Calculated properties

trigonal SrIr2P2 (space group No. 145), Ir-site Ni (NiIr) (site 2 of 2), 1 in every 18 substituted by DFT-r2SCAN → substitution energy 0.7 eV
trigonal La3RhPt2In3 (space group No. 157), In-site Al (AlIn), 1 in every 9 substituted by SevenNet-0 (machine-learned potential) → substitution energy -0.3 eV
orthorhombic NaHF2 (space group No. 58), Na-site Hg (HgNa), 1 in every 8 substituted by DFT-HSE06 (remark: doubtful: it includes the strain energy of another functional's geometry) → substitution energy 4.8 eV
cubic Cr (space group No. 223), vanadium at a substitutional site (14-fold site), 1 in every 32 substituted by PET-OMAD-S (machine-learned potential) → substitution energy -0.1 eV